Computed values

Compound	Symmetry	System	Method	Calculated smallest direct gap [eV]
SnTeS4	P2/m, #10	-	DFT-LDA	1.138
ZrIn2Te3	C2/m, #12	(010) slab, t_film = 6.4 Å	HSE	0.800